At the MACE-MPA-0 (machine-learned potential) level, Al3Rh3Ni2PdZn3 (Imm2) (remark: doubtful: the cell and its end members may not have kept one structure) shows a formation energy referenced to the F-43m phases of AlRhPdZn and AlRhNiZn of 0.579 meV/atom.